Simulation summary

Formula & Symmetry & Case & Functional & Remark & Result \\
\hline
PtCu2Al & P4/mmm & - & MACE-MPA-0 (machine-learned potential) & - & Voigt–Reuss–Hill shear modulus 59.53 GPa; modulus of elasticity (Hill average) 159.7 GPa; highest phonon frequency at q = 0 for the cell used in the calculation 288.1 cm⁻¹; isotropic Poisson ratio (VRH) 0.342 \\
hexagonal lutetium tantalum nitride (LuTaN$_{2}$) & P6$_{3}$/mmc & - & PET-MAD-S 1.6 (machine-learned potential) & - & cell volume per atom 11.6 Å³/atom \\
NiAuAg2 & R3m & - & OFR2 & doubtful: it includes the strain energy of another functional's geometry & ΔE$_{f}$ 0.13 eV atom⁻¹ \\
monoclinic hafnium zirconium sulfide (HfZrS$_{4}$) & P2/m & under biaxial strain of -1.6% in the (001) plane & vdW-DF-cx & - & calculated bandgap energy 0.71 eV \\
monoclinic Zn$_{4}$VPN$_{6}$ & Cm & - & GGA-PBEsol & - & harmonic average of the effective mass of holes over crystal directions 0.908 m_0; Voigt–Reuss–Hill shear modulus 78.19 GPa; modulus of elasticity (Hill average) 204.8 GPa; isotropic Poisson ratio (VRH) 0.310; polycrystalline longitudinal sound velocity 7.216 km/s \\
Sc2InAl2N5 & R3m & - & HSE & - & effective mass of electrons 0.50 m_0 \\
orthorhombic Sc$_{3}$SbTe$_{2}$ & Immm & - & PET-OMAD-S (machine-learned potential) & - & cell volume per atom 24.4 Å³/atom \\
tetragonal Cs$_{2}$TaSCl$_{5}$ & I4mm & - & PET-MAD-S 1.6+D3(BJ) (machine-learned potential) & - & bulk modulus K 15 GPa \\
BTaO4 & F-43m & - & HSE06+BSE & - & lowest direct exciton binding energy 1.797 eV; E$_{X}$ (lowest bright state) 4.860 eV; refractive index n at 589 nm with electron-hole interaction 1.730 \\
SrLiBi & I41md & - & r²SCAN & - & ΔE$_{f}$ -0.90 eV atom⁻¹ \\
cubic intermetallic LiNbRhTl & F$\bar{4}$3m & - & GGA-PBEsol & - & effective mass of electrons 0.34 m_0 \\
trigonal intermetallic Ag$_{3}$Ga$_{2}$ & P$\bar{3}$m1 & - & LDA & without LO-TO splitting & maximum zone-center phonon frequency (no LO-TO splitting) 190 cm⁻¹ \\
trigonal Ga$_{4}$TeS$_{3}$ & P3m1 & under biaxial strain of -2.25% in the (0001) plane & PBEsol+D3(BJ) & - & cell volume per atom 21.7 Å³/atom \\
trigonal intermetallic Ru$_{2}$Al & P$\bar{3}$m1 & - & HSE & not the ground state & electronic DOS in a window of about ±0.2 eV centered on the Fermi energy 0.132 states/eV per atom; electron spin polarization in an energy window around E$_{F}$ -14.74 %; largest atomic spin magnetic moment 1.631 Bohr magnetons \\
cubic manganese(II) hexafluorotitanate & Fm$\bar{3}$m & +1% uniaxial deformation along [111] & DD-RSH-CAM & - & calculated bandgap energy 8.43 eV \\
monoclinic silver copper gallium fluoride (Ag$_{2}$CuGaF$_{6}$) & C2/m & - & PBEsol+D3(BJ) & - & ΔE$_{f}$ -1.56 eV atom⁻¹ \\